{"compound": "antimonselite (Sb2Se3)", "system": "Si incorporated on the Sb sublattice (5-fold site), with 12.5% silicon", "method": "rev-vdW-DF2", "lattice constant a [Å]": 11.95, "b lattice parameter [Å]": 3.931, "cell parameter along the c axis [Å]": 11.47, "average nearest-neighbor distance at the 5-coordinate dopant site [Å]": 2.624, "change in cell volume per atom [%]": -1.579}
{"compound": "triclinic Al4Ni3", "space_group": "P-1", "method": "PBE", "lattice constant a [Å]": 3.883, "b lattice parameter [Å]": 4.787, "cell parameter along the c axis [Å]": 6.042}
{"compound": "Zr2CN", "space_group": "P-3m1", "system": "B substituting for C (site 2 of 2), 1 in 9", "method": "PBE", "lattice constant a [Å]": 3.302, "cell parameter along the c axis [Å]": 16.15, "average nearest-neighbor distance at the 6-coordinate dopant site [Å]": 2.374, "change in cell volume per atom [%]": 0.616}
{"compound": "orthorhombic IrTiO4", "space_group": "Cmmm", "method": "PBEsol", "lattice constant a [Å]": 6.413, "b lattice parameter [Å]": 6.449, "cell parameter along the c axis [Å]": 3.060}
{"compound": "tetragonal RuZrO4", "space_group": "I41md", "method": "PBEsol", "lattice constant a [Å]": 6.731, "cell parameter along the c axis [Å]": 6.101, "calculated density [g/cm3]": 6.159, "mean NN distance [Å]": 1.982, "average distance between Ru and its 6 nearest neighbours [Å]": 1.985}
{"compound": "alpha-cristobalite GeO2", "space_group": "P41212", "method": "PBE", "lattice constant a [Å]": 5.078, "cell parameter along the c axis [Å]": 7.313, "calculated density [g/cm3]": 3.684, "mean NN distance [Å]": 1.779, "shortest interatomic distance [Å]": 1.779, "experiment": "a = 4.99, c = 7.06 Å (α-cristobalite type); GeO2 (amorphous, glass): density = 3.65 g/cm³"}
{"compound": "rhombohedral ordered Sn0.2Si0.8C", "space_group": "R3m", "system": "In incorporated on the Si sublattice (site 3 of 4), 1-in-16 replacement", "method": "PBEsol", "lattice constant a [Å]": 3.192, "cell parameter along the c axis [Å]": 39.59, "average nearest-neighbor distance at the 4-coordinate dopant site [Å]": 2.131, "change in cell volume per atom [%]": 2.262}
{"compound": "trigonal Pb3SSeTe", "space_group": "P3m1", "system": "Al incorporated on the Pb sublattice (next to 3 S and 3 Te), 1-in-12 replacement", "method": "r2SCAN", "lattice constant a [Å]": 4.405, "cell parameter along the c axis [Å]": 10.67, "average nearest-neighbor distance at the 6-coordinate dopant site [Å]": 2.866, "change in cell volume per atom [%]": -1.016}